Computed values

hexagonal InBa3B9O18 (P63/m, hexagonal), hole transport; r2SCAN+SOC; Seebeck coefficient at 600 K and a carrier concentration of 1e+18 cm⁻³: 761 uV/K; Seebeck coefficient at 600 K and a carrier concentration of 1e+19 cm⁻³: 562 uV/K; Seebeck coefficient at 600 K and a carrier concentration of 1e+20 cm⁻³: 364 uV/K; Seebeck coefficient at 600 K and a carrier concentration of 1e+21 cm⁻³: 166 uV/K
orthorhombic calcium chromate(VI) (Cmcm, orthorhombic), electrons as charge carriers; r2SCAN+SOC; Seebeck coefficient at 600 K and a carrier concentration of 1e+18 cm⁻³: -842 uV/K; Seebeck coefficient at 600 K and a carrier concentration of 1e+19 cm⁻³: -643 uV/K; Seebeck coefficient at 600 K and a carrier concentration of 1e+20 cm⁻³: -445 uV/K; Seebeck coefficient at 600 K and a carrier concentration of 1e+21 cm⁻³: -250 uV/K
tetragonal HoSe2 (P4/nmm, tetragonal), hole transport; r2SCAN+SOC (remark: The undoped crystal's own electrons and holes change the coefficient by 10 μV/K or more up to 10²⁰ per cm³ at 300 K, up to 10²¹ at 600 K and up to 10²¹ at 900 K, and the second set's often at heavier doping and lower temperature too. Those values hang on the overlap, and on giving electrons and holes the same relaxation time. r2SCAN can close a real gap); Seebeck coefficient at 600 K and a carrier concentration of 1e+18 cm⁻³: 1 uV/K; Seebeck coefficient at 600 K and a carrier concentration of 1e+19 cm⁻³: 1 uV/K; Seebeck coefficient at 600 K and a carrier concentration of 1e+20 cm⁻³: 1 uV/K; Seebeck coefficient at 600 K and a carrier concentration of 1e+21 cm⁻³: 0 uV/K
tetragonal Be2Na4K2O5 (P42/mnm, tetragonal), hole transport; HSE06+SOC (remark: The holes are so heavy that they may hop rather than move in bands, which the calculation assumes); Seebeck coefficient at 600 K and a carrier concentration of 1e+18 cm⁻³: 819 uV/K; Seebeck coefficient at 600 K and a carrier concentration of 1e+19 cm⁻³: 620 uV/K; Seebeck coefficient at 600 K and a carrier concentration of 1e+20 cm⁻³: 422 uV/K; Seebeck coefficient at 600 K and a carrier concentration of 1e+21 cm⁻³: 218 uV/K
rhombohedral SmTlS2 (R-3m, rhombohedral), electrons as charge carriers; r2SCAN+SOC; Seebeck coefficient at 600 K and a carrier concentration of 1e+18 cm⁻³: -747 uV/K; Seebeck coefficient at 600 K and a carrier concentration of 1e+19 cm⁻³: -549 uV/K; Seebeck coefficient at 600 K and a carrier concentration of 1e+20 cm⁻³: -352 uV/K; Seebeck coefficient at 600 K and a carrier concentration of 1e+21 cm⁻³: -168 uV/K
monoclinic Pt2Sr3O6 (C2/c, monoclinic), electrons as charge carriers; HSE06+SOC (remark: The electrons are so heavy that they may hop rather than move in bands, which the calculation assumes); Seebeck coefficient at 600 K and a carrier concentration of 1e+18 cm⁻³: -796 uV/K; Seebeck coefficient at 600 K and a carrier concentration of 1e+19 cm⁻³: -598 uV/K; Seebeck coefficient at 600 K and a carrier concentration of 1e+20 cm⁻³: -399 uV/K; Seebeck coefficient at 600 K and a carrier concentration of 1e+21 cm⁻³: -198 uV/K
scheelite-type BaWO4 (I41/a), holes; r2SCAN+SOC (remark: The holes are so heavy that they may hop rather than move in bands, which the calculation assumes); Seebeck coefficient at 600 K and a carrier concentration of 1e+18 cm⁻³: 832 uV/K; Seebeck coefficient at 600 K and a carrier concentration of 1e+19 cm⁻³: 634 uV/K; Seebeck coefficient at 600 K and a carrier concentration of 1e+20 cm⁻³: 436 uV/K; Seebeck coefficient at 600 K and a carrier concentration of 1e+21 cm⁻³: 240 uV/K
WTe2 (Pmn21), electrons; r2SCAN+SOC (remark: The undoped crystal's own electrons and holes change the coefficient by 10 μV/K or more up to 10²⁰ per cm³ at 300 K, up to 10²⁰ at 600 K and up to 10²¹ at 900 K, and the second set's often at heavier doping and lower temperature too. Those values hang on the overlap, and on giving electrons and holes the same relaxation time. r2SCAN can close a real gap. HSE06 gives these bands no gap); Seebeck coefficient at 600 K and a carrier concentration of 1e+18 cm⁻³: -33 uV/K; Seebeck coefficient at 600 K and a carrier concentration of 1e+19 cm⁻³: -36 uV/K; Seebeck coefficient at 600 K and a carrier concentration of 1e+20 cm⁻³: -56 uV/K; Seebeck coefficient at 600 K and a carrier concentration of 1e+21 cm⁻³: -55 uV/K